Computed values

crystal, symmetry, method, E_form [eV per atom]
Y2RhAu, "P4/mmm, No. 123", r²SCAN, -0.9
YbIn2P2, R-3m, r²SCAN, -0.8
Cs3Sr2Cl7, "I4/mmm, No. 139", r2SCAN+rVV10, -2.6
Fe4Co8AlSi3, "R-3m, No. 166", r²SCAN, -0.4